Computed values

Within DFT (r2SCAN), an ordered alloy with N on 1 of 8 P sites in InP [F-43m] (charge-neutral In8P7N cell with F-43m symmetry, under [111] uniaxial tensile stress, remaining stresses zero) (remark: past the peak, where the crystal may have given way) is found to have an elastic strain energy per atom under a tensile strain of 10.3% of 82.0 meV atom⁻¹.
Within DFT (r2SCAN), rhombohedral PtCoO2 [R-3m] (delafossite-type, uniaxial tensile stress along [10-10], remaining stresses zero) is found to have an elastic strain energy per atom under a tensile strain of 15% of 178.2 meV atom⁻¹, an elastic strain energy per atom under a tensile strain of 17.5% of 231.9 meV atom⁻¹, an elastic strain energy per atom under a tensile strain of 20% of 287.8 meV atom⁻¹, an elastic strain energy per atom under a tensile strain of 22.5% of 343.8 meV atom⁻¹ and an elastic strain energy per atom under a tensile strain of 25% of 398.0 meV atom⁻¹.
Within r²SCAN+rVV10, hexagonal GaS [P63/mmc] (β-GaS structure, uniaxial tensile stress along [0001]) (remark: the structure may change to another form before the highest stress) is found to have an elastic strain energy per atom under a tensile strain of 4.4% of 3.6 meV atom⁻¹, an elastic strain energy per atom under a tensile strain of 5% of 4.5 meV atom⁻¹, an elastic strain energy per atom under a tensile strain of 5.6% of 5.3 meV atom⁻¹, an elastic strain energy per atom under a tensile strain of 6.2% of 6.3 meV atom⁻¹, an elastic strain energy per atom under a tensile strain of 6.7% of 7.0 meV atom⁻¹ and an elastic strain energy per atom under a tensile strain of 7.5% of 8.2 meV atom⁻¹.
orthorhombic Ni2Si [Pnma] (Co2Si-type, b < a < c, uniaxial tension along [100], all other stress components relaxed) was studied in DFT (r2SCAN), where its elastic strain energy per atom under a tensile strain of 6.6% equals 13.7 meV atom⁻¹, its elastic strain energy per atom under a tensile strain of 6.9% equals 14.6 meV atom⁻¹, its elastic strain energy per atom under a tensile strain of 7.2% equals 15.5 meV atom⁻¹, its elastic strain energy per atom under a tensile strain of 7.5% equals 16.5 meV atom⁻¹ and its elastic strain energy per atom under a tensile strain of 10% equals 23.1 meV atom⁻¹.
tetragonal W5Si3 [I4/mcm] (W5Si3-type, uniaxial tension along [001], other stress components relaxed) was studied in DFT (r2SCAN) (remark: past the first instability in r2SCAN), where its elastic strain energy per atom under a tensile strain of 37.5% equals 760.6 meV atom⁻¹, its elastic strain energy per atom under a tensile strain of 40% equals 823.7 meV atom⁻¹, its elastic strain energy per atom under a tensile strain of 42.5% equals 886.1 meV atom⁻¹ and its elastic strain energy per atom under a tensile strain of 45% equals 947.2 meV atom⁻¹.